Computed values

[rev-vdW-DF2] hydroxylated wurtzite ZnO(0001), with 5.6 bridging OH per nm², ordered monolayer of the aminosilane C10H17NSi (O-H* + R-SiMe2(NMe2) → O-SiMe2R* + HNMe2, R = phenyl), 2.22 molecules per nm², 2 per cell (remark: this kind of calculation missed its lab check; the polar slab has an unscreened field; such changes were mostly too negative): surface-dipole contribution to the work function change on coating (vacuum-level step, no band bending) = 0.68 eV
[BEEF-vdW on rev-vdW-DF2 geometries] clean Cu(110) single-crystal surface, ordered monolayer of the thiol C10H5F17S (R-SH → RS* + ½ H2, R = 1H,1H,2H,2H-perfluorodecyl), 2.79 molecules per nm², 1 per cell (remark: this kind of calculation missed its lab check; without the metal adatoms that real thiolates bind; such changes were mostly too negative; a thicker slab binds a little more weakly): work function shift ΔΦ on coating = 0.40 eV
[optB88-vdW on rev-vdW-DF2 geometries] pristine Ta-terminated θ-TaN (0001) surface, ordered monolayer of the phosphonic acid C18H39O3P (R-PO(OH)2 → RPO3H* + ½ H2, R = octadecyl), 4.48 molecules per nm², 1 per cell (remark: this kind of calculation missed its lab check; such changes were mostly too negative; noisy by about 0.05 eV): work function shift ΔΦ on coating = -3.43 eV
[rev-vdW-DF2] bare β-Mo2N-type tetragonal W2N(001), ordered monolayer of the phosphonic acid C18H39O3P (R-PO(OH)2 → RPO3H* + ½ H2, R = octadecyl), 3.64 molecules per nm², 2 per cell (remark: this kind of calculation missed its lab check; such changes were mostly too negative): work function shift ΔΦ on coating = -1.95 eV
[BEEF-vdW on rev-vdW-DF2 geometries] clean Ru(0001) single-crystal surface, ordered monolayer of the phosphonic acid C6H6F9O3P (R-PO(OH)2 → RPO3H* + ½ H2, R = 1H,1H,2H,2H-perfluorohexyl), 2.27 molecules per nm², 1 per cell (remark: this kind of calculation missed its lab check; such changes were mostly too negative): work function shift ΔΦ on coating = -1.55 eV
[BEEF-vdW on rev-vdW-DF2 geometries] hydroxylated monoclinic HfO2(-111) with 2.3 terminal and 2.3 bridging OH per nm², ordered monolayer of the aminosilane C10H17NSi (O-H* + R-SiMe2(NMe2) → O-SiMe2R* + HNMe2, R = phenyl), 2.29 molecules per nm², 1 per cell (remark: this kind of calculation missed its lab check; such changes were mostly too negative): surface-dipole contribution to the work function change on coating (vacuum-level step, no band bending) = -0.16 eV
[optB88-vdW on rev-vdW-DF2 geometries] clean GaN(10-10) surface, ordered monolayer of the thiol C11H25NS (R-SH → RS* + H*, R = 11-aminoundecyl, H* on a surface anion), 4.06 molecules per nm², 2 per cell (remark: this kind of calculation missed its lab check; such changes were mostly too negative): surface-dipole contribution to the work function change on coating (vacuum-level step, no band bending) = -1.01 eV
[optB88-vdW on rev-vdW-DF2 geometries] clean NiAl(110) surface, ordered monolayer of the alkyne C10H18 (R-C≡CH → RCC* + ½ H2, R = octyl), 4.33 molecules per nm², 1 per cell (remark: this kind of calculation missed its lab check; such changes were mostly too negative; noisy by about 0.05 eV): work function shift ΔΦ on coating = -1.36 eV
[optB88-vdW on rev-vdW-DF2 geometries] clean Al(111) single-crystal surface, ordered monolayer of the phosphonic acid C11H25O4P (R-PO(OH)2 → RPO3H* + ½ H2, R = 11-hydroxyundecyl), 4.84 molecules per nm², 1 per cell (remark: this kind of calculation missed its lab check; such changes were mostly too negative; noisy by about 0.05 eV; a thicker slab binds a little more weakly; its size may be too small, as electrons can leak through the layer): work function shift ΔΦ on coating = -2.49 eV
[BEEF-vdW on rev-vdW-DF2 geometries] clean TiC(100) surface, ordered monolayer of the carboxylic acid C13H26O2 (R-COOH → RCOO* + ½ H2, R = dodecyl), 5.36 molecules per nm², 1 per cell (remark: this kind of calculation missed its lab check; such changes were mostly too negative): work function shift ΔΦ on coating = -0.20 eV
[BEEF-vdW on rev-vdW-DF2 geometries] bare CoSi2(111), ending in a Si-Co-Si trilayer, ordered monolayer of the carboxylic acid C19H38O2 (R-COOH → RCOO* + ½ H2, R = octadecyl), 5.47 molecules per nm², 2 per cell (remark: this kind of calculation missed its lab check; such changes were mostly too negative): work function shift ΔΦ on coating = -1.64 eV
[optB88-vdW on rev-vdW-DF2 geometries] monoclinic ZrO2(-111) hydroxylated to 4.5 bridging OH nm⁻², ordered monolayer of the aminosilane C14H16F17NSi (O-H* + R-SiMe2(NMe2) → O-SiMe2R* + HNMe2, R = 1H,1H,2H,2H-perfluorodecyl), 2.25 molecules per nm², 1 per cell (remark: this kind of calculation missed its lab check; such changes were mostly too negative): surface-dipole contribution to the work function change on coating (vacuum-level step, no band bending) = 0.34 eV